First-principles data

r²SCANh run on MgZn2Se3 in Cc finished: calculated band gap = 2.90 eV
r²SCAN run on Ru2Ge3 in P-4c2 finished: density = 9.14 g/cm³, energy above competing phases = 6 meV/atom, cohesive energy = 5.17 eV/atom [expt.: Ru2Ge3 (orthorhombic, Pbcn): density 9.23 g/cm³]